With r2SCAN+SOC, we obtain for the neutral point defect V_Y in Y₂Pt₃ZnGa₄ (No. 115) (30-atom host supercell, chemical potentials taken from the elemental phases) (remark: doubtful: it includes the strain energy of another functional's geometry) a formation energy of 4.23 eV.
With DFT (PBEsol), we obtain for the neutral point defect Gaᵢ in In₃Ga₂Al₂As₇ (No. 1) (28-atom host supercell, chemical potentials taken from the elemental phases) (remark: doubtful) a formation energy of 2.19 eV.
Calculations on the neutral point defect V_As (5-fold site) in molybdenum diarsenide (No. 36) (in the arsenic-rich limit, using a cell of 36 atoms) with DFT (r2SCAN) yield a formation energy of 2.97 eV.
Calculations on the neutral point defect Pd_Al (13-fold site) in LaRuPd₂Al₄ (No. 166) (32-atom host supercell, chemical potentials taken from the elemental phases) with hybrid DFT (HSE06) (remark: doubtful: it includes the strain energy of another functional's geometry) yield a formation energy of 1.29 eV.
With r2SCAN+D3(BJ), we obtain for the neutral point defect Zrᵢ in HfZr₂TaSe₈ (No. 12) (24-atom host supercell, chemical potentials taken from the elemental phases) a formation energy of -1.89 eV.
With DFT (PBEsol), we obtain for the neutral point defect Ta_Pd (site 4 of 4) in Y₂TaPd₉ (No. 123) (24-atom host supercell, chemical potentials taken from the elemental phases) a formation energy of 2.28 eV.
Calculations on the neutral point defect Sr_Nb in strontium iron niobate (No. 14) (40-atom host supercell, chemical potentials taken from the elemental phases) with DFT (r2SCAN) (remark: not the ground state; doubtful: it includes the strain energy of another functional's geometry) yield a formation energy of 6.73 eV.
Calculations on a neutral Ga-on-P antisite (site 1 of 4) in In6GaP4As3 (P1) (28-atom cell, from the pure elements) with DFT (PBEsol) yield a formation energy of 1.98 eV.
Calculations on the neutral point defect V_Ag (site 1 of 2) in Ag₂SnSbTe₄ (No. 10) (32-atom host supercell, chemical potentials taken from the elemental phases) with DFT (r2SCAN) yield a formation energy of 0.08 eV.
Calculations on the neutral point defect V_Mg (site 1 of 3) in Mg₃CdZn₂Se₆ (No. 8) (36-atom host supercell, chemical potentials taken from the elemental phases) with r2SCAN+D3(BJ)-ATM yield a formation energy of 5.51 eV.
Calculations on the neutral point defect v_Os in VOs (No. 221) (in the osmium-rich limit, using a cell of 32 atoms) with DFT (PBEsol) yield a formation energy of 1.51 eV.
Calculations on a neutral Bi vacancy (site 1 of 3) in ScBi3S6 (P21/m) (40-atom cell, from the pure elements) with revTPSS (remark: doubtful: it includes the strain energy of another functional's geometry) yield a formation energy of 2.68 eV.
With PET-OMat-S (machine-learned potential), we obtain for the neutral point defect Sc_Zr in Sc₄ZrCu₅ (No. 123) (40-atom host supercell, chemical potentials taken from the elemental phases) a formation energy of -0.28 eV.
With DFT (r2SCAN), we obtain for the neutral point defect Cd_Sr in Sr₂CdO₃ (No. 71) (30-atom host supercell, chemical potentials taken from the elemental phases) a formation energy of 3.51 eV.
With PET-OMat-S (machine-learned potential), we obtain for the neutral point defect V_Al (site 2 of 2) in InGaAl₂P₄ (No. 160) (32-atom host supercell, chemical potentials taken from the elemental phases) a formation energy of 4.72 eV.
Calculations on the neutral point defect V_Ga (6-fold site) in Y₂Pd₂Ga₃ (No. 12) (28-atom host supercell, chemical potentials taken from the elemental phases) with hybrid DFT (HSE06) (remark: doubtful: it includes the strain energy of another functional's geometry) yield a formation energy of 1.95 eV.
With r2SCAN+rVV10, we obtain for the neutral point defect V_O in K₂CrOF₅ (No. 15) (36-atom host supercell, chemical potentials taken from the elemental phases) (remark: doubtful: it includes the strain energy of another functional's geometry) a formation energy of 1.21 eV.
With DFT (r2SCAN), we obtain for the neutral point defect V_Ti in K₂TiRuO₆ (No. 225) (40-atom host supercell, chemical potentials taken from the elemental phases) a formation energy of 11.10 eV.
Calculations on the neutral point defect V_In (site 1 of 4) in ordered InTe₀.₂₅S₀.₇₅ (No. 6) (32-atom host supercell, chemical potentials taken from the elemental phases) with TM (remark: doubtful: it includes the strain energy of another functional's geometry) yield a formation energy of 3.08 eV.
With DFT (PBEsol), we obtain for the neutral point defect Ca_Pd (next to 8 Ca and 6 Pd) in Ca₅Pd₄Au (No. 123) (40-atom host supercell, chemical potentials taken from the elemental phases) a formation energy of 1.92 eV.
Calculations on the neutral point defect Se_Ga (site 6 of 7) in Ga₇AlTe₄Se₄ (No. 156) (48-atom host supercell, chemical potentials taken from the elemental phases) with rVV10 yield a formation energy of 2.03 eV.
Calculations on the neutral point defect V_Ru in Hf₂RuZn (No. 123) (32-atom host supercell, chemical potentials taken from the elemental phases) with r2SCAN+SOC yield a formation energy of 2.37 eV.
Calculations on the neutral point defect V_Ti (next to 6 Al, 2 Cu and 4 Ti) in Ti₆CuAl₅ (No. 65) (36-atom host supercell, chemical potentials taken from the elemental phases) with DFT-LDA (remark: doubtful: it includes the strain energy of another functional's geometry) yield a formation energy of 2.27 eV.
Calculations on a neutral Si vacancy (site 2 of 3) in Ru6ZnSi5 (C2/m) (24-atom cell, from the pure elements) with PET-MAD-S 1.6 (machine-learned potential) yield a formation energy of 3.11 eV.